Computed values

r2SCAN+rVV10 run on PdPtS2 [I4122] finished: energy of mixing from PtS and PdS in the P42/mmc structure = -1.547 meV/atom